Calculations on a K_{Si} center in Si (q = 0, 1 unpaired e⁻, off-site K) with PBEsol (partly with r2SCAN force constants) + T-matrix (remark: not checked against measurements; leaves out scattering by the defect's spin or reorientation; from a small supercell, whose images affect the defect strongly; rough, as an atom is too loosely held to be harmonic; rough, as it relaxed to another structure than r2SCAN's; that move may be an artifact of one k-point; sensitive to a small gap between the defect's levels) yield a lowest resonant phonon-scattering frequency, sharp or broad, from the scattering phase shifts of 1.7 THz.
Calculations on polar orthorhombic (Pca21) HfO2 with Ti on 6.25% of the cation sites (clamped to the polar phase's (001) plane at +1% biaxial strain, in its own lowest orientation, one quasi-random Hf30Ti2O64 cell) with r2SCAN meta-GGA (remark: not checked against measurements) yield a shortest pseudocubic lattice parameter of 4.994 Å, a pseudocubic lattice parameter b_pc, with a_pc ≤ b_pc ≤ c_pc of 5.061 Å and a longest pseudocubic lattice parameter of 5.295 Å.
Calculations on the etch step (*O)SiF3 + CF2(g) → SiF3-CF2-*O (CF2 inserting into the Si-O back bond; once the site has reacted with 2 HF) on amorphous SiO2 with 4.1 F per nm² (at a site with one Si that starts bonded to F at 1.56, F at 1.57, F at 1.57 and O at 1.60 Å, whose 1.60 Å bond breaks, 1.45 nm² cell) with RPBE//r2SCAN+rVV10 (remark: not checked against measurements; an adsorbed atom ends beneath the surface; one patch of a glass that a learned potential made; one site of one small amorphous model; the surface is metastable, as it has a lower form) yield a reaction energy from separated reactants to product at the most favorable site found of -0.48 eV.
With HSE06 on r2SCAN geometries, we obtain for the recoil ejection of F from the surface of initially bare amorphous InGaZnO4, then modified (added HF: 6.0 per nm²) (kick along the outward normal to the F atom, which has 1 F-Zn and 1 F-In bonds to the surface and lies 0.38 Å below the highest atom, 1.16 nm² cell at 0 K) (remark: not checked against measurements; a learned potential made the glass) an energy to remove a neutral F atom to infinity without relaxation of 5.58 eV.